Relaxed structures from a DFT study of MoO2Cl2 adsorbed on Pt(111), with a quarter layer of O in fcc hollows (2×2)

They can include metastable forms and reference structures, such as a clean host or a free molecule. Learned potentials proposed many of the starting structures, and made any amorphous part.

A slab (Cl2MoO6Pt64), relaxed in r2SCAN+rVV10 with the first 32 atoms held:
73
Lattice="11.1024 0 0 -5.5512 9.615 0 0 0 29" pbc="T T F"
Pt 0 1.603 5
Pt 2.776 1.603 5
Pt 5.551 1.603 5
Pt 8.327 1.603 5
Pt -1.388 4.006 5
Pt 1.388 4.006 5
Pt 4.163 4.006 5
Pt 6.939 4.006 5
Pt -2.776 6.41 5
Pt 0 6.41 5
Pt 2.776 6.41 5
Pt 5.551 6.41 5
Pt -4.163 8.814 5
Pt -1.388 8.814 5
Pt 1.388 8.814 5
Pt 4.163 8.814 5
Pt 1.388 0.801 7.266
Pt 4.163 0.801 7.266
Pt 6.939 0.801 7.266
Pt 9.715 0.801 7.266
Pt 0 3.205 7.266
Pt 2.776 3.205 7.266
Pt 5.551 3.205 7.266
Pt 8.327 3.205 7.266
Pt -1.388 5.609 7.266
Pt 1.388 5.609 7.266
Pt 4.163 5.609 7.266
Pt 6.939 5.609 7.266
Pt -2.776 8.012 7.266
Pt 0 8.012 7.266
Pt 2.776 8.012 7.266
Pt 5.551 8.012 7.266
Pt -1.34 2.405 9.535
Pt 4.211 2.369 9.491
Pt -2.737 4.775 9.507
Pt 0.045 4.784 9.485
Pt 2.825 4.803 9.503
Pt 5.599 4.775 9.497
Pt -4.132 7.187 9.482
Pt -5.534 9.593 9.496
Pt -2.722 9.584 9.498
Pt 0.055 9.584 9.533
Pt 2.803 9.578 9.521
Pt 1.443 2.322 9.558
Pt 6.987 2.369 9.612
Pt -1.372 7.202 9.577
Pt 1.408 7.181 9.584
Pt 4.21 7.19 9.622
Pt 1.508 3.951 11.737
Pt -4.1 8.785 11.741
Pt 2.802 1.588 11.849
Pt 8.353 1.588 11.848
Pt -1.28 3.91 11.797
Pt 4.251 3.929 11.753
Pt 0.138 6.342 11.821
Pt -2.698 6.42 11.772
Pt 5.568 6.394 11.816
Pt -1.333 8.698 11.834
Pt 4.25 8.707 11.838
Pt 0.17 1.597 11.874
Pt 5.672 1.594 11.869
Pt 7.006 3.902 11.869
Pt 2.864 6.293 11.903
Pt 1.474 8.766 11.864
O 4.245 0.739 12.988
O 9.808 0.767 12.971
O 7.007 5.566 12.979
Cl -0.663 5.172 13.788
O 2.711 6.123 13.95
O 1.479 8.788 13.937
Mo 2.464 7.631 14.871
Cl 4.479 8.463 15.47
O 1.627 7.252 16.274

A slab (O4Pt64), relaxed in r2SCAN+rVV10 with the first 32 atoms held:
68
Lattice="11.1024 0 0 -5.5512 9.615 0 0 0 25" pbc="T T F"
Pt 0 1.603 5
Pt 2.776 1.603 5
Pt 5.551 1.603 5
Pt 8.327 1.603 5
Pt -1.388 4.006 5
Pt 1.388 4.006 5
Pt 4.163 4.006 5
Pt 6.939 4.006 5
Pt -2.776 6.41 5
Pt 0 6.41 5
Pt 2.776 6.41 5
Pt 5.551 6.41 5
Pt -4.163 8.814 5
Pt -1.388 8.814 5
Pt 1.388 8.814 5
Pt 4.163 8.814 5
Pt 1.388 0.801 7.266
Pt 4.163 0.801 7.266
Pt 6.939 0.801 7.266
Pt 9.715 0.801 7.266
Pt 0 3.205 7.266
Pt 2.776 3.205 7.266
Pt 5.551 3.205 7.266
Pt 8.327 3.205 7.266
Pt -1.388 5.609 7.266
Pt 1.388 5.609 7.266
Pt 4.163 5.609 7.266
Pt 6.939 5.609 7.266
Pt -2.776 8.012 7.266
Pt 0 8.012 7.266
Pt 2.776 8.012 7.266
Pt 5.551 8.012 7.266
Pt -1.35 2.385 9.507
Pt 4.21 2.42 9.546
Pt -2.746 4.793 9.508
Pt 0.034 4.793 9.482
Pt 2.816 4.796 9.501
Pt 5.589 4.804 9.523
Pt -4.14 7.18 9.538
Pt 1.45 7.175 9.522
Pt -5.517 9.603 9.51
Pt -2.726 9.612 9.501
Pt 0.028 9.6 9.5
Pt 2.813 9.6 9.499
Pt 1.433 2.354 9.575
Pt 6.98 2.379 9.604
Pt -1.375 7.219 9.569
Pt 4.227 7.209 9.595
Pt -4.071 8.836 11.734
Pt 1.415 8.789 11.747
Pt 4.208 3.917 11.79
Pt 7.001 3.914 11.844
Pt -1.311 3.992 11.76
Pt 1.413 4.024 11.781
Pt -2.612 6.413 11.849
Pt 0.052 6.372 11.795
Pt 4.195 8.743 11.817
Pt 0.121 1.65 11.871
Pt 2.753 1.629 11.863
Pt 5.67 1.585 11.864
Pt 8.334 1.613 11.862
Pt 2.682 6.421 11.859
Pt 5.631 6.526 11.922
Pt -1.334 8.708 11.868
O 4.217 0.764 12.984
O 9.781 0.778 12.977
O 4.137 5.555 12.953
O 7.081 5.557 12.99

A slab (Cl2MoO6Pt64), relaxed in rev-vdW-DF2 with the first 32 atoms held:
73
Lattice="11.1835 0 0 -5.5917 9.6852 0 0 0 29.2117" pbc="T T F"
Pt 0 1.615 5.037
Pt 2.796 1.615 5.037
Pt 5.591 1.615 5.037
Pt 8.388 1.615 5.037
Pt -1.398 4.035 5.037
Pt 1.398 4.035 5.037
Pt 4.193 4.035 5.037
Pt 6.99 4.035 5.037
Pt -2.796 6.457 5.037
Pt 0 6.457 5.037
Pt 2.796 6.457 5.037
Pt 5.592 6.457 5.037
Pt -4.193 8.878 5.037
Pt -1.398 8.878 5.037
Pt 1.398 8.878 5.037
Pt 4.193 8.878 5.037
Pt 1.398 0.807 7.319
Pt 4.193 0.807 7.319
Pt 6.99 0.807 7.319
Pt 9.786 0.807 7.319
Pt 0 3.228 7.319
Pt 2.796 3.228 7.319
Pt 5.592 3.228 7.319
Pt 8.388 3.228 7.319
Pt -1.398 5.65 7.319
Pt 1.398 5.65 7.319
Pt 4.193 5.65 7.319
Pt 6.99 5.65 7.319
Pt -2.796 8.07 7.319
Pt 0 8.07 7.319
Pt 2.796 8.07 7.319
Pt 5.592 8.07 7.319
Pt -1.369 2.397 9.549
Pt -4.162 7.25 9.546
Pt -2.758 9.678 9.549
Pt 4.229 2.399 9.553
Pt -2.772 4.822 9.563
Pt 0.043 4.839 9.606
Pt 2.805 4.838 9.617
Pt 5.624 4.82 9.557
Pt -5.564 9.678 9.554
Pt 0.043 9.66 9.593
Pt 2.811 9.654 9.583
Pt 1.432 2.402 9.668
Pt 7.024 2.399 9.682
Pt 1.427 7.245 9.656
Pt -1.386 7.257 9.654
Pt 4.243 7.253 9.655
Pt -1.357 3.992 11.811
Pt 4.261 3.992 11.813
Pt -4.144 8.862 11.813
Pt 0.104 1.626 11.909
Pt 2.787 1.615 11.894
Pt 5.681 1.628 11.942
Pt 8.399 1.624 11.925
Pt 0.013 6.4 11.947
Pt -2.728 6.464 11.883
Pt 5.618 6.466 11.873
Pt -1.384 8.806 11.889
Pt 4.267 8.808 11.89
Pt 1.448 8.857 11.946
Pt 7.036 3.948 11.952
Pt 1.454 4.014 12.008
Pt 2.879 6.401 11.952
O 4.239 0.783 13.079
O 9.852 0.78 13.075
O 7.04 5.618 13.088
O -0.2 6.419 13.971
O 3.1 6.417 13.978
Cl 1.448 3.957 14.445
Cl 1.452 8.893 14.383
Mo 1.449 6.431 14.739
O 1.445 6.453 16.429

A slab (Cl2MoO6Pt64), relaxed in vdW-DF2 with the first 32 atoms held:
73
Lattice="11.6431 0 0 -5.8215 10.0832 0 0 0 30.4123" pbc="T T F"
Pt 0 1.681 5.244
Pt 2.911 1.681 5.244
Pt 5.821 1.681 5.244
Pt 8.732 1.681 5.244
Pt -1.456 4.201 5.244
Pt 1.456 4.201 5.244
Pt 4.366 4.201 5.244
Pt 7.277 4.201 5.244
Pt -2.911 6.722 5.244
Pt 0 6.722 5.244
Pt 2.911 6.722 5.244
Pt 5.821 6.722 5.244
Pt -4.366 9.243 5.244
Pt -1.456 9.243 5.244
Pt 1.456 9.243 5.244
Pt 4.366 9.243 5.244
Pt 1.456 0.84 7.62
Pt 4.366 0.84 7.62
Pt 7.277 0.84 7.62
Pt 10.188 0.84 7.62
Pt 0 3.361 7.62
Pt 2.911 3.361 7.62
Pt 5.821 3.361 7.62
Pt 8.732 3.361 7.62
Pt -1.456 5.882 7.62
Pt 1.456 5.882 7.62
Pt 4.366 5.882 7.62
Pt 7.277 5.882 7.62
Pt -2.911 8.402 7.62
Pt 0 8.402 7.62
Pt 2.911 8.402 7.62
Pt 5.821 8.402 7.62
Pt -1.412 2.481 9.939
Pt 4.4 2.486 9.943
Pt -4.324 7.541 9.947
Pt 1.497 2.459 9.998
Pt -2.885 5.019 9.965
Pt 5.869 5.019 9.955
Pt 0.034 5.056 9.96
Pt 2.946 5.057 9.97
Pt 2.935 10.043 9.978
Pt -5.8 10.057 9.961
Pt -2.856 10.058 9.952
Pt 0.049 10.054 9.988
Pt 7.32 2.5 10.055
Pt -1.424 7.546 10.079
Pt 4.415 7.538 10.085
Pt 1.49 7.558 10.086
Pt -1.398 4.135 12.298
Pt 4.454 4.129 12.298
Pt 1.523 4.163 12.316
Pt -4.301 9.242 12.298
Pt 5.958 1.714 12.438
Pt 8.732 1.709 12.412
Pt -2.779 6.739 12.411
Pt 5.824 6.736 12.401
Pt -1.425 9.115 12.409
Pt 4.463 9.11 12.416
Pt 1.528 9.203 12.434
Pt 2.865 1.735 12.453
Pt 0.177 1.756 12.48
Pt 7.344 4.066 12.499
Pt 0.074 6.604 12.487
Pt 2.983 6.593 12.495
O 4.417 0.815 13.476
O 10.281 0.811 13.468
O 7.346 5.846 13.525
O 0.032 6.524 14.642
O 3.011 6.514 14.652
Cl 1.533 9.534 14.783
Mo 1.517 6.04 15.567
Cl 1.509 3.731 15.803
O 1.514 6.744 17.127

A slab (O4Pt64), relaxed in vdW-DF2 with the first 32 atoms held:
68
Lattice="11.6431 0 0 -5.8215 10.0832 0 0 0 30.4123" pbc="T T F"
Pt 0 1.681 5.244
Pt 2.911 1.681 5.244
Pt 5.821 1.681 5.244
Pt 8.732 1.681 5.244
Pt -1.456 4.201 5.244
Pt 1.456 4.201 5.244
Pt 4.366 4.201 5.244
Pt 7.277 4.201 5.244
Pt -2.911 6.722 5.244
Pt 0 6.722 5.244
Pt 2.911 6.722 5.244
Pt 5.821 6.722 5.244
Pt -4.366 9.243 5.244
Pt -1.456 9.243 5.244
Pt 1.456 9.243 5.244
Pt 4.366 9.243 5.244
Pt 1.456 0.84 7.62
Pt 4.366 0.84 7.62
Pt 7.277 0.84 7.62
Pt 10.188 0.84 7.62
Pt 0 3.361 7.62
Pt 2.911 3.361 7.62
Pt 5.821 3.361 7.62
Pt 8.732 3.361 7.62
Pt -1.456 5.882 7.62
Pt 1.456 5.882 7.62
Pt 4.366 5.882 7.62
Pt 7.277 5.882 7.62
Pt -2.911 8.402 7.62
Pt 0 8.402 7.62
Pt 2.911 8.402 7.62
Pt 5.821 8.402 7.62
Pt 0.05 5.009 9.928
Pt 1.51 2.443 10.035
Pt -1.404 2.469 9.953
Pt 4.419 2.472 9.956
Pt -2.875 5.016 9.979
Pt 2.96 5.043 9.978
Pt 5.876 4.995 9.95
Pt -4.304 7.524 9.962
Pt -1.414 7.546 10.034
Pt 1.542 7.543 9.958
Pt -5.78 10.025 10.028
Pt 0.09 10.04 10.031
Pt 3.008 10.035 10.003
Pt -2.817 10.054 9.95
Pt 7.34 2.481 10.056
Pt 4.451 7.539 10.089
Pt 4.426 4.097 12.312
Pt -1.345 4.169 12.309
Pt 0.139 6.63 12.328
Pt 5.829 6.662 12.335
Pt -4.136 9.229 12.285
Pt 1.506 9.251 12.334
Pt 8.733 1.663 12.406
Pt 1.532 4.167 12.373
Pt 2.876 1.697 12.473
Pt 5.977 1.724 12.478
Pt 0.166 1.757 12.453
Pt 7.388 4.048 12.5
Pt 2.956 6.47 12.518
Pt -2.682 6.713 12.487
Pt -1.316 9.035 12.526
Pt 4.832 9.08 12.803
O 4.448 0.794 13.501
O 10.28 0.907 13.55
O 7.358 5.84 13.498
O 2.974 8.316 13.457
